Simulation summary

When a sheet of As2Br2ClI3 is calculated with MS2 (remark: doubtful), the conduction band minimum below the vacuum level is 4.0 eV.